r2SCAN+rVV10 predicts that (0001)-oriented wurtzite AlN between shorted (111)-oriented vanadium electrodes (8 cation planes thick, bcc V strained to fit the film, abrupt single-domain model, at the interface that the polarization points toward) (remark: not checked against measurements; an electrode reconstructed) has a d_int (last cation plane of the film to first plane of the electrode) of 1.92 Å, a buckling of the first electrode layer of 0.41 Å, a total Bader charge in the interface-side half of the electrode slab of -1.20 e/nm², a Bader atomic charge averaged over the film's outermost N atoms of -2.40 e and a maximum protrusion of film nitrogen beyond the film's outermost cations of -0.50 Å. r2SCAN+rVV10 predicts that a Pca2_1 Hf0.5Zr0.5O2(111) ferroelectric capacitor with Rh(111) electrodes under short-circuit boundary conditions (6 cation planes thick, ordered alloy, fcc Rh strained to fit the film, abrupt single-domain model, polarization counted from cubic fluorite, with 1/2 O removed and 1/2 N added for each outermost cation at its top interface, polarized away from the top interface, at the interface that the polarization points toward) (remark: not checked against measurements) has a d_int (last cation plane of the film to first plane of the electrode) of 2.73 Å, a buckling of the first electrode layer of 0.17 Å, a total Bader charge in the interface-side half of the electrode slab of -1.15 e/nm², a Bader atomic charge averaged over the film's outermost O atoms of -1.25 e and a maximum protrusion of film oxygen beyond the film's outermost cations of 0.77 Å. r2SCAN+rVV10 gives a hexagonal wurtzite Al0.67Sc0.33N(0001) slab between the Ti-terminated (111) surfaces of two TiN electrodes shorted together (8 cation planes thick, ordered alloy with zigzag chains of the rarer cation, rock-salt TiN strained to fit the film, abrupt single-domain model, with Sc in place of all the outermost cations at its top interface, polarized toward the top interface, at the interface that the polarization points toward) (remark: not checked against measurements; the electrode is strained by up to 5.6%; the film reconstructed here) a d_int (last cation plane of the film to first plane of the electrode) of 2.80 Å, a buckling of the first electrode layer of 0.06 Å, a total Bader charge in the interface-side half of the electrode slab of 1.48 e/nm², a Bader atomic charge averaged over the film's outermost N atoms of -1.92 e and a maximum protrusion of film nitrogen beyond the film's outermost cations of 1.39 Å. r2SCAN+rVV10 gives a shorted capacitor of wurtzite GaN (0001) between MoO2-ended SrMoO3(001) electrodes (8 cation planes thick, cubic perovskite SrMoO3 strained to fit the film, abrupt single-domain model, at the interface that the polarization points away from) (remark: not checked against measurements) a d_int (last cation plane of the film to first plane of the electrode) of 2.78 Å, a buckling of the first electrode layer of 0.57 Å, a total Bader charge in the interface-side half of the electrode slab of 2.52 e/nm², a Bader atomic charge averaged over the film's outermost N atoms of -1.47 e and a maximum protrusion of film nitrogen beyond the film's outermost cations of 0.75 Å. r2SCAN+rVV10 gives a shorted capacitor of polar (Pca21) Hf0.5Zr0.5O2 (001) on Ti-ended TiN(111) and under Ir(111) (8 cation planes thick, ordered alloy, rock-salt TiN and fcc Ir strained to fit the film, abrupt single-domain model, polarization counted from cubic fluorite, polarized toward the top interface, at the interface that the polarization points away from) (remark: not checked against measurements; the top electrode is strained by up to 6.9%) a d_int (last cation plane of the film to first plane of the electrode) of 2.82 Å, a buckling of the first electrode layer of 0.13 Å, a total Bader charge in the interface-side half of the electrode slab of 6.23 e/nm², a Bader atomic charge averaged over the film's outermost O atoms of -1.40 e and a maximum protrusion of film oxygen beyond the film's outermost cations of 1.72 Å. r2SCAN+rVV10 gives a ferroelectric Pca2_1 Hf0.5Zr0.5O2(001) film sandwiched between Ta-terminated TaN(111) electrodes under short-circuit conditions (8 cation planes thick, ordered alloy, rock-salt TaN strained to fit the film, abrupt single-domain model, polarization counted from cubic fluorite, with 1/2 O added and 1/2 H added for each outermost cation at its top interface, polarized toward the top interface, at the interface that the polarization points away from) (remark: not checked against measurements; an electrode reconstructed) a d_int (last cation plane of the film to first plane of the electrode) of 2.81 Å, a buckling of the first electrode layer of 0.10 Å, a total Bader charge in the interface-side half of the electrode slab of 5.13 e/nm², a Bader atomic charge averaged over the film's outermost O atoms of -1.35 e and a maximum protrusion of film oxygen beyond the film's outermost cations of 1.57 Å. r2SCAN+rVV10 gives (0001)-oriented wurtzite Ga0.67Sc0.33N between shorted (111)-oriented copper electrodes (film 8 cation planes thick, ordered alloy with zigzag chains of the rarer cation, fcc Cu electrodes strained to fit it, ideal sharp interfaces, uniformly polarized single domain, at the interface the polarization points away from) (remark: not checked against measurements) a d_int (last cation plane of the film to first plane of the electrode) of 2.53 Å, a buckling of the first electrode layer of 0.38 Å, a total Bader charge in the interface-side half of the electrode slab of 2.85 e/nm², a Bader atomic charge averaged over the film's outermost N atoms of -1.56 e and a maximum protrusion of film nitrogen beyond the film's outermost cations of 0.82 Å. r2SCAN+rVV10 gives a ferroelectric Pca2_1 Hf0.5Zr0.5O2(001) film sandwiched between Ti-terminated TiN(111) electrodes under short-circuit conditions (8 cation planes thick, ordered alloy, rock-salt TiN strained to fit the film, abrupt single-domain model, polarization counted from cubic fluorite, with W in place of the metal of the electrode's first plane at its top interface, polarized away from the top interface, at the interface that the polarization points away from) (remark: not checked against measurements; the film became distorted at an interface) a d_int (last cation plane of the film to first plane of the electrode) of 2.63 Å, a buckling of the first electrode layer of 0.24 Å, a total Bader charge in the interface-side half of the electrode slab of 4.12 e/nm², a Bader atomic charge averaged over the film's outermost O atoms of -1.28 e and a maximum protrusion of film oxygen beyond the film's outermost cations of 1.68 Å. r2SCAN+rVV10 gives (0001)-oriented wurtzite Al0.67Sc0.33N between shorted (110)-oriented tungsten electrodes (8 cation planes thick, ordered alloy with zigzag chains of the rarer cation, bcc W strained to fit the film, abrupt single-domain model, with 1/3 N removed for each outermost cation at its top interface, polarized away from the top interface, at the interface that the polarization points away from) (remark: not checked against measurements) a d_int (last cation plane of the film to first plane of the electrode) of 2.43 Å, a buckling of the first electrode layer of 0.38 Å, a total Bader charge in the interface-side half of the electrode slab of -0.52 e/nm², a Bader atomic charge averaged over the film's outermost N atoms of -2.00 e and a maximum protrusion of film nitrogen beyond the film's outermost cations of 0.80 Å. r2SCAN+rVV10 gives a short-circuited Ru(0001)/ZrO2(111)/Ru(0001) capacitor with a polar Pca2_1 film (6 cation planes thick, hcp Ru strained to fit the film, abrupt single-domain model, polarization counted from cubic fluorite, with 1/2 O removed and 1/2 N added for each outermost cation at its top interface, polarized away from the top interface, at the interface that the polarization points away from) (remark: not checked against measurements) a d_int (last cation plane of the film to first plane of the electrode) of 2.76 Å, a buckling of the first electrode layer of 0.21 Å, a total Bader charge in the interface-side half of the electrode slab of 2.19 e/nm², a Bader atomic charge averaged over the film's outermost N atoms of -1.29 e, a Bader atomic charge averaged over the film's outermost O atoms of -1.29 e and a maximum protrusion of film nitrogen beyond the film's outermost cations of 1.47 Å. r2SCAN+rVV10 gives a hexagonal wurtzite Ga0.67Sc0.33N(0001) slab between the Al-terminated (001) surfaces of two NiAl electrodes shorted together (8 cation planes thick, ordered alloy with zigzag chains of the rarer cation, CsCl-type NiAl strained to fit the film, abrupt single-domain model, at the interface that the polarization points toward) (remark: not checked against measurements) a d_int (last cation plane of the film to first plane of the electrode) of 2.64 Å, a buckling of the first electrode layer of 0.18 Å, a total Bader charge in the interface-side half of the electrode slab of 0.02 e/nm², a Bader atomic charge averaged over the film's outermost N atoms of -1.66 e and a maximum protrusion of film nitrogen beyond the film's outermost cations of -0.58 Å. r2SCAN+rVV10 predicts that a hexagonal wurtzite ZnO(0001) slab between the Zr-terminated (111) surfaces of two ZrN electrodes shorted together (8 cation planes thick, rock-salt ZrN strained to fit the film, single domain, at the interface that the polarization points away from) (remark: not checked against measurements; an interface reacted) has a d_int (last cation plane of the film to first plane of the electrode) of 3.88 Å, a buckling of the first electrode layer of 0.00 Å, a total Bader charge in the interface-side half of the electrode slab of 14.68 e/nm², a Bader atomic charge averaged over the film's outermost O atoms of -1.35 e and a maximum protrusion of film oxygen beyond the film's outermost cations of 2.90 Å. r2SCAN+rVV10 predicts that a ferroelectric Pca2_1 Hf0.5Zr0.5O2(001) film sandwiched between O-terminated RuO2(100) electrodes under short-circuit conditions (8 cation planes thick, ordered alloy, rutile RuO2 strained to fit the film, abrupt single-domain model, polarization counted from cubic fluorite, with 1 O added for each outermost cation at its top interface, polarized toward the top interface, at the interface that the polarization points away from) (remark: not checked against measurements) has a d_int (last cation plane of the film to first plane of the electrode) of 1.76 Å, a buckling of the first electrode layer of 0.27 Å, a total Bader charge in the interface-side half of the electrode slab of -0.24 e/nm², a Bader atomic charge averaged over the film's outermost O atoms of -0.97 e and a maximum protrusion of film oxygen beyond the film's outermost cations of 1.59 Å. r2SCAN+rVV10 predicts that a ferroelectric Pca2_1 ZrO2(001) film sandwiched between Ti-terminated TiN(111) electrodes under short-circuit conditions (8 cation planes thick, rock-salt TiN strained to fit the film, abrupt single-domain model, polarization counted from cubic fluorite, with 1/2 F added for each outermost cation at its top interface, polarized away from the top interface, at the interface that the polarization points away from) (remark: not checked against measurements) has a d_int (last cation plane of the film to first plane of the electrode) of 2.83 Å, a buckling of the first electrode layer of 0.20 Å, a total Bader charge in the interface-side half of the electrode slab of 7.56 e/nm², a Bader atomic charge averaged over the film's outermost F atoms of -0.84 e, a Bader atomic charge averaged over the film's outermost O atoms of -1.41 e and a maximum protrusion of film fluorine beyond the film's outermost cations of 1.45 Å. r2SCAN+rVV10 predicts that a short-circuited capacitor of tetragonal P4mm BaTiO3 (001) between a SrO-terminated SrRuO3(001) bottom electrode and a Pt(001) top electrode (17 cation planes thick, ending in TiO2, cubic perovskite SrRuO3 and fcc Pt strained to fit the film, abrupt single-domain model, polarized away from the top interface, reached by spontaneous reversal from the opposite polarity, at the interface that the polarization points toward) (remark: not checked against measurements) has a d_int (last cation plane of the film to first plane of the electrode) of 1.88 Å, a buckling of the first electrode layer of 0.12 Å, a total Bader charge in the interface-side half of the electrode slab of 0.63 e/nm², a Bader atomic charge averaged over the film's outermost O atoms of -1.32 e and a maximum protrusion of film oxygen beyond the film's outermost cations of -0.09 Å. r2SCAN+rVV10 predicts that a shorted capacitor of wurtzite Zn0.67Mg0.33O (0001) between Ti-ended TiC(111) electrodes (8 cation planes thick, ordered alloy with zigzag chains of the rarer cation, rock-salt TiC strained to fit the film, single domain, at the interface that the polarization points away from) (remark: not checked against measurements; the electrode is strained by up to 6.1%; an interface reacted) has a d_int (last cation plane of the film to first plane of the electrode) of 2.65 Å, a buckling of the first electrode layer of 0.00 Å, a total Bader charge in the interface-side half of the electrode slab of 4.79 e/nm², a Bader atomic charge averaged over the film's outermost O atoms of -1.41 e and a maximum protrusion of film oxygen beyond the film's outermost cations of 0.68 Å. r2SCAN+rVV10 predicts that a wurtzite-phase Al0.67Sc0.33N (0001) layer between two grounded Ru (0001) contacts (8 cation planes thick, ordered alloy with zigzag chains of the rarer cation, hcp Ru strained to fit the film, abrupt single-domain model, with 1/3 N removed for each outermost cation at its top interface, polarized away from the top interface, at the interface that the polarization points toward) (remark: not checked against measurements) has a d_int (last cation plane of the film to first plane of the electrode) of 2.53 Å, a buckling of the first electrode layer of 0.22 Å, a total Bader charge in the interface-side half of the electrode slab of -4.30 e/nm², a Bader atomic charge averaged over the film's outermost N atoms of -2.20 e and a maximum protrusion of film nitrogen beyond the film's outermost cations of -0.43 Å.